Computed values

We ran r²SCAN on Y$_2$CoGaC (yttrium cobalt gallium carbide) [P4/mmm, No. 123] and found that its nearest neighbours (Co–C) is 1.83 Å, its nearest neighbours (Y–C) is 2.51 Å and its nearest neighbours (Y–Ga) is 3.10 Å.
When PdBiSb (palladium bismuth antimonide) [Pmn2$_1$, No. 31] is calculated with r2SCAN+rVV10, the nearest neighbours (Pd–Sb) is 2.65 Å and the nearest neighbours (Pd–Bi) is 2.75 Å.
When Ca2YS3 [Immm] is calculated with r²SCAN, the nearest neighbours (Y–S) is 2.78 Å and the nearest neighbours (Ca–S) is 2.81 Å.
When LaIrPdGa2 [P4/nmm] is calculated with r²SCAN, the nearest neighbours (Ir–Ga) is 2.46 Å, the nearest neighbours (Pd–Ga) is 2.53 Å and the nearest neighbours (La–Ga) is 3.30 Å.